Calculated properties

* α-cristobalite SiO2(101) with 4.9 single silanols per nm², intact adsorbed benzaldehyde, coverage 0.61 per nm²: r²SCAN on r²SCAN+rVV10 geometries ΔE_vac relative to the adsorbate-free surface -0.47 eV
* amorphous indium gallium zinc oxide with an atomic ratio of In:Ga:Zn = 2:1:2, Zn atom (bonded to 4 O; 3.74 Å from the defect) at an O vacancy holding one H (charge +1; as H on metal; the missing O was bonded to 1 In, 1 Ga and 1 Zn; nearest metals Ga at 1.6 Å, Zn at 2.0 Å, In at 2.4 Å, Zn at 3.5 Å and Zn at 3.7 Å): LAK on r²SCAN geometries (remark: such values missed their lab check; a learned potential made the glass) ⁶⁷Zn quadrupolar coupling constant C_Q -21.8 MHz
* the reaction CH2NH2* → CHNH2* + H* on Ni-terminated δ-Ni2Si(100) (axes b < a < c): r²SCAN+rVV10//rev-vdW-DF2 (remark: not checked against measurements) ΔE_rxn (species adsorbed separately) 0.34 eV
* polar orthorhombic HfO2 (space group 29) with cation-site Eu at 6.25% and compensating O vacancies on 1.56% of the O sublattice, σ = 0, single SQS configuration, Hf30Eu2O63: DFT-PBEsol (remark: not checked against measurements) K_VRH 209 GPa, VRH shear modulus 102 GPa
* electron-induced loss of a singly charged chlorine cation from gas-phase ScOCl leaving neutral ScO and 2 free electrons: B2GP-PLYP-D3(BJ)//ωB97X-D3(BJ) (remark: not checked against measurements) thermodynamic threshold (T = 0 K) 17.60 eV
* amorphous indium gallium zinc oxide with an atomic ratio of In:Ga:Zn = 5:1:3, In atom (bonded to 5 O; 3.90 Å from the defect) at interstitial H (charge +1; as a hydroxyl; nearest metals Zn at 2.4 Å, In at 2.7 Å, In at 2.9 Å, In at 2.9 Å and In at 2.9 Å): LAK on r²SCAN geometries (remark: such values missed their lab check, which had only other elements; a learned potential made the glass; includes a lasting rearrangement of the glass) ¹¹⁵In quadrupolar coupling constant C_Q -301 MHz
* CuAu-I GaAlAs2, Na atom occupying an Al lattice site (Na_Al), chemically ordered alloy, elemental reservoirs (Δμ_i = 0 for all species): DFT-HSE06 (remark: not checked against measurements) defect formation energy at mid-gap 2.66 eV, favoured charge state with the Fermi energy at the middle of the band gap -2 e, defect formation energy at the valence band maximum (q = 0) 3.40 eV, defect formation energy at the valence band maximum (q = -1) 3.82 eV, defect formation energy at the valence band maximum (q = -2) 4.51 eV
* the reaction CH3OH* → CH3O* + H* on Ru(0001): rev-vdW-DF2 O–H distance in the transition state, breaking bond 1.43 Å, imaginary frequency of the transition state (magnitude, rigid slab) 1166 cm⁻¹, Q_ads^TS (Bader, net) -0.35 e, E_ZPE(TS) − E_ZPE(IS) -0.24 eV
* monoclinic HfO2 (P21/c), Mo on Hf's site, net spin 0 μB at charge +2 and 1 μB at charge +1: DD-r²SCAN (remark: such values missed their lab check) lattice relaxation energy in charge state +2, starting from the relaxed structure of charge state +1 0.93 eV, HR factor, q = +2, starting at the q = +1 geometry 19, effective phonon energy ħΩ in charge state +2, along the +2/+1 configuration coordinate 42 meV, lattice relaxation energy in charge state +1, starting from the relaxed structure of charge state +2 1.01 eV, HR factor, q = +1, starting at the q = +2 geometry 20, effective phonon energy ħΩ in charge state +1, along the +2/+1 configuration coordinate 42 meV
* Si dangling bond (backed by two O and one Si) with added Cl near the interface of SiO2 on Si(110), d_int = 1.4 Å (in a-SiO2, from interface #1): HISS (remark: one site in one model; the site was built around H, so may be tight; a lower structure may be missing; not checked against measurements) E_b(Cl) at constant q = 0 (vs. free Cl atom, E_b > 0 means bound) 4.13 eV, dissociation energy to release a free Cl atom with the Fermi level at the VBM of Si (positive if bound) 3.36 eV, binding energy E_b with respect to a free Cl atom (E_F at Si mid-gap, E_b > 0 if bound) 4.07 eV, energy required to remove Cl as a free atom with E_F at the bottom of the Si conduction band 4.13 eV
* F-covered Ir(111) (3.9 F atoms per nm² on the terrace), etch step *IrF3 + *F → IrF4(g) (the Ir is an adatom, and takes F from the terrace), 1.02 nm² surface cell: r²SCAN+rVV10 (remark: not checked against measurements) E_rxn to the adsorbed product state 0.50 eV, reaction energy to the most stable adsorbed product state found 0.41 eV
* a-In-Ga-O (cation ratio In:Ga = 3:1), O atom (bonded to 4 In at 2.13 to 2.31 Å), melt-quench model no. 3, without defects: LAK on r²SCAN geometries (remark: such values missed their lab check; a learned potential made the glass) C_Q(¹⁷O) 2.55 MHz